DFT results

Task: estimate the PET-OMAD-S (machine-learned potential) result for Y3RuGa3Ge2 (space group P-62m).
Answer: C44 81.03 GPa, Voigt-Reuss-Hill Poisson ratio ν_VRH 0.230, speed of sound (longitudinal, polycrystalline) 4.918 km/s, aggregate shear-wave velocity V_S 2.914 km/s and Debye characteristic temperature from elastic data 359.5 K

Task: estimate the HSE06 result for a platinum-for-palladium substitution (next to 6 Sn and 3 Y) in SnPdY (space group #157) (1 in 9).
Answer: electronic DOS in a window of about ±0.4 eV centered on the Fermi energy 0.308 states/eV per atom

Q: What does PBEsol give for a vanadium-for-cadmium substitution in zinc-blende cadmium(II) sulfide (space group #216) (1 in 16)?
A: The maximum site-projected spin moment is 2.127 μB.

Task: estimate the HSE06 result for FrRhF6 (space group R-3).
Answer: average volume per atom 20.3 Å³ per atom